First-principles data

V_In near the In₀.₅Ga₀.₅As/InP(001) interface, with the In₀.₅Ga₀.₅As pseudomorphic, depth 3.7 Å in InP from interface 1, 4 P nearest neighbours
functional: HSE
remark: one site in one model; this method missed its lab check
isotropic P-31 hyperfine coupling of the atom with the most spin at charge state -2: 269.1 MHz